Computed values

1. Sr3Cu2Mg2P4 (P-3m1): DFT-HSE06 elastic constant C13 29.95 GPa, elastic constant C33 105.6 GPa, elastic constant C44 44.98 GPa, Poisson's ratio (Hill average) 0.202, longitudinal speed of sound in a polycrystal 5.676 km/s, transverse speed of sound in a polycrystal 3.470 km/s
2. AuCu2VSe4 (P-42m): DFT-PBEsol elastic constant C13 21.56 GPa, elastic constant C33 80.81 GPa, elastic constant C44 15.96 GPa, Poisson's ratio (Hill average) 0.279, longitudinal speed of sound in a polycrystal 3.242 km/s, transverse speed of sound in a polycrystal 1.794 km/s
3. NbPtZn (P-6m2): DFT-PBEsol elastic constant C13 98.66 GPa, elastic constant C33 423.1 GPa, elastic constant C44 67.11 GPa, Drude plasma energy (mean over directions) 5.334 eV, Drude plasma energy (in the basal plane) 4.064 eV, Drude plasma energy (along c) 7.233 eV
4. Na5CuSbAs (R3m): DFT-PBEsol elastic constant C13 7.03 GPa, elastic constant C33 64.52 GPa, elastic constant C44 1.55 GPa, Poisson's ratio (Hill average) 0.373
5. Pb3Bi2Se6 (R-3m): rVV10 elastic constant C13 30.60 GPa, elastic constant C33 56.02 GPa, elastic constant C44 32.06 GPa, Poisson's ratio (Hill average) 0.263
6. Na2BaSiS4 (I-42m): DFT-PBEsol elastic constant C13 21.69 GPa, elastic constant C33 56.69 GPa, elastic constant C44 14.68 GPa, Poisson's ratio (Hill average) 0.372, longitudinal speed of sound in a polycrystal 4.096 km/s, transverse speed of sound in a polycrystal 1.851 km/s
7. Rh2AgIn (P4/mmm): DFT-PBEsol elastic constant C13 163.1 GPa, elastic constant C33 194.9 GPa, elastic constant C44 106.8 GPa, Poisson's ratio (Hill average) 0.363
8. MoRhNi (P63/mmc): DFT-PBEsol elastic constant C13 143.4 GPa, elastic constant C33 501.2 GPa, elastic constant C44 30.63 GPa, largest spin moment on one atom 0.273 μB, Poisson's ratio (Hill average) 0.423, longitudinal speed of sound in a polycrystal 5.492 km/s
9. SrSnSO6 (P312): vdW-DF2 elastic constant C13 45.87 GPa, elastic constant C33 114.5 GPa, elastic constant C44 40.84 GPa, Poisson's ratio (Hill average) 0.290, longitudinal speed of sound in a polycrystal 5.956 km/s, transverse speed of sound in a polycrystal 3.240 km/s
10. Eu2PdCuP2 (P-6m2): DFT-PBEsol elastic constant C13 54.97 GPa, elastic constant C33 106.1 GPa, elastic constant C44 48.93 GPa, largest spin moment on one atom 6.681 μB, Poisson's ratio (Hill average) 0.268, longitudinal speed of sound in a polycrystal 4.501 km/s
11. TiSi3C4 (R3m): DFT-PBEsol elastic constant C13 83.54 GPa, elastic constant C33 453.9 GPa, elastic constant C44 33.09 GPa, Poisson's ratio (Hill average) 0.315
12. InGa3Al4P8 (R3m): DFT-r2SCAN elastic constant C13 42.57 GPa, elastic constant C33 175.6 GPa, elastic constant C44 44.15 GPa, Poisson's ratio (Hill average) 0.255, Vickers hardness (empirical estimate) 7.622 GPa, longitudinal speed of sound in a polycrystal 6.764 km/s
13. InAlS3 (R3c): DFT-PBEsol elastic constant C13 51.84 GPa, elastic constant C33 137.4 GPa, elastic constant C44 34.05 GPa, Poisson's ratio (Hill average) 0.306, longitudinal speed of sound in a polycrystal 5.846 km/s, transverse speed of sound in a polycrystal 3.091 km/s
14. Na2CdSnTe4 (I-4): DFT-PBEsol elastic constant C13 18.67 GPa, elastic constant C33 16.30 GPa, elastic constant C44 8.04 GPa, Poisson's ratio (Hill average) 0.392, longitudinal speed of sound in a polycrystal 2.369 km/s, transverse speed of sound in a polycrystal 1.000 km/s
15. Be2SnSiP4 (I-4): DFT-PBEsol elastic constant C13 58.29 GPa, elastic constant C33 144.1 GPa, elastic constant C44 71.35 GPa, Poisson's ratio (Hill average) 0.225, longitudinal speed of sound in a polycrystal 7.036 km/s, transverse speed of sound in a polycrystal 4.189 km/s
16. MgIn2SiO6 (R3): DFT-PBEsol elastic constant C13 75.25 GPa, elastic constant C33 221.3 GPa, elastic constant C44 82.59 GPa, Poisson's ratio (Hill average) 0.260, longitudinal speed of sound in a polycrystal 6.792 km/s, transverse speed of sound in a polycrystal 3.870 km/s